Computed values

MnCoSe2 (space group P-4m2), atomically thin sheet, 1L
functional: rVV10+SOC
remark: doubtful
workfunction: 4.41 eV